Within rSCAN, a bromine dopant on an oxygen site (Br_O) in TiO2 (P6222) (16.7% Br doping) is found to have a calculated widest gap in the density of states around E_F of 3.456 eV and a calculated HOMO-LUMO energy gap ΔE_HL of 0.000 eV. Measurements on undoped TiO2 (phase not stated) find a band gap of 3.1 eV (298 K).